At the r2SCAN+SOC level, substitutional Ge on the Sn site in BiSn2Cu3 (P6_3/mmc, no. 194) (substituted fraction x = 1/12) shows a density of states within about 0.4 eV of the Fermi energy of 0.388 states/eV per atom.
At the HSE level, Si substituting for Ge in SrPt4Ge12 (Im-3) (8.33% Si) shows a density of states within about 0.4 eV of the Fermi energy of 0.382 states/eV per atom.
At the GGA-PBEsol level, a neutral Al-on-Pt antisite in MgZr3Pt2PdAl2 (Cm) (27-atom cell) shows a density of states within about 0.4 eV of the Fermi energy of 0.523 states/eV per atom.
According to HSE, WYO4 (C2/c, no. 15) has a density of states within about 0.4 eV of the Fermi energy of 0.205 states/eV per atom.
According to SCAN+rVV10, Zn substituting for Tl in Tl2Fe3S4 (Ibam) (25% Zn) (remark: doubtful) has a density of states within about 0.4 eV of the Fermi energy of 0.412 states/eV per atom, a spin polarization near the Fermi level of -30.62 %, a total spin moment per cell of 5.02 μB and a maximum spin magnetic moment on a single atom of 2.498 μB.
At the HSE level, substitutional Pd on the Ru site (site 2 of 2) in Ru2Si (Pnma, no. 62) (substituted fraction x = 1/16) shows a density of states within about 0.4 eV of the Fermi energy of 0.468 states/eV per atom.
At the AM05 level, a neutral vacant Sn site (site 4 of 8) in Sn8InCu4Au3 (P3m1, no. 156) (supercell size: 48 atoms) shows a density of states within about 0.4 eV of the Fermi energy of 0.407 states/eV per atom.
According to OFR2, Zn2Rh4HfSi (P4/mmm, no. 123) has a density of states within about 0.4 eV of the Fermi energy of 0.249 states/eV per atom.